Simulation summary

HfSSe [P3m1] was studied in PET-OMAD-S+D3(BJ) (machine-learned potential), where its ΔEf equals -1.51 eV/atom.